Calculated properties

| compound | space group | system | method | remark | result |
|---|---|---|---|---|---|
| BaLuHO2 | P3221 | - | DFT (r2SCAN) | - | V/N 16 Å3/atom |
| SrCaNi3 | P-3m1 | (0001) surface, slab: large | RPBE | - | RPBE ΔE_ads(*H) -0.52 eV; adsorption energy of CO calculated with the RPBE functional -0.44 eV; E_ads(H) − E_ads(CO) (RPBE) -0.08 eV |
| Ti6Au3Tl | P-6m2 | - | r2SCAN+rVV10 | the magnetic order is undecided | total magnetic moment per atom 0.0 μB/atom |
| LiSr4BiTe3 | Pbcm | - | hybrid DFT (HSE06) | - | theoretical minimum direct band gap 1.81 eV; theoretical energy gap including spin-orbit interaction 1.38 eV |
| CsHf3N4 | P63/mmc | - | DFT (r2SCAN) | - | total magnetic moment per atom 0.0 μB/atom |
| KMo3O6 | P-1 | - | DFT (r2SCAN) | - | V/N 14 Å3/atom |
| Li2AgSb | F-43m | (111) surface plane | r2SCAN+rVV10 | - | surface energy per unit area 0.6 J/m² |
| TlPbRu2O7 | Imma | (010) surface plane | DFT (r2SCAN) | - | surface energy per unit area 0.9 J/m² |
| Tl2Al(BO3)3 | C2/c | - | r2SCAN+rVV10 | - | energy separation to the next conduction band at the CBM 0.99 eV; minimum VB1–VB2 splitting over states near the VBM 0.00 eV; hole effective mass in the lightest direction 1.35 m_0; maximum eigenvalue of the hole effective-mass tensor 42.57 m_0; abs(Ev↑ − Ev↓) 0.00 eV; VB1–VB2 splitting at the VBM 0.13 eV |
| Ta5B2C4 | P-6m2 | rich: C | DFT (r2SCAN) | - | E_surf for the lowest-energy termination of the most easily formed face in the C-rich limit 2.89 J/m²; electron work function for the energetically most favorable surface orientation and termination in the carbon-rich limit 6.40 eV |
| Fe3O2(BO3) | P2/m | - | r2SCAN+U | - | OH adsorption free energy -0.25 eV; overpotential for water oxidation to O₂ 1.14 V; reaction free energy of the OH* → O* step 2.37 eV; unsigned offset of the step free energy ΔG(OH → O) from 1.6 eV 0.77 eV |
| Si4O7S2 | C2 | - | hybrid DFT (HSE06) | - | theoretical E_gap 3.3 eV |
| LiNi2Sn2 | P-3m1 | - | DFT (r2SCAN) | - | enthalpy of formation -0.2 eV/atom |
| Rh2W3O12 | Pbcn | - | r2SCAN+U | - | V/N 16 Å3/atom |
| Cs6Sc8O15 | C2/m | - | a learned potential, on a structure that the potential relaxed and DFT didn't | - | volume of the MLFF-optimized structure without DFT optimization 16.55 Å3/atom; ΔEf with both energy and relaxation from an ML potential instead of DFT -3.117 eV/atom; machine-learned force field energy above the hull of competing phases (MLFF-optimised geometry, not optimised by DFT) 44 meV atom⁻¹ |
| Ni2Zn3Si | Fd-3m | - | DFT (r2SCAN) | - | theoretical density 7.64 g/cm³; signed distance to the hull of all other phases (positive above) -22 meV atom⁻¹; cohesive energy per atom 3.39 eV/atom; total density of states (TDOS) at EF 0.28 per eV per atom |